First-principles data

compound  space group  functional  cell volume per atom [A^3/atom]
hexagonal Mg35P  P-6m2, #187  DFT (r2SCAN)  22